WNiSe$_{4}$ [#13] / r²SCAN / ⟨d$_{NN}$⟩ (Se site, 3-fold coordination) 2.467 Å